First-principles data

When Cs2Cd2SnTe4 (C2/m) (-1% uniaxial strain along [100]) is calculated with DFT-PBEsol, the total (electronic + ionic) dielectric constant is 21.9.
When tetragonal YInSbAsO₈ (I4̄m2) is calculated with DFT-PBEsol, the total (electronic + ionic) dielectric constant is 18.6.
When TiO₂(B) (+0.5% uniaxial strain parallel to [010]) is calculated with DFT-PBEsol, the total (electronic + ionic) dielectric constant is 32.7. As measured, unstrained TiO2 (rutile, P42/mnm) has a static permittivity of 173 (single crystal, along the principal crystal axis).
We ran DFT-PBEsol on triclinic ordered Al₀.₅Ga₁.₅Se₃ (P1) (remark: doubtful) and found that its total (electronic + ionic) dielectric constant is 11.5.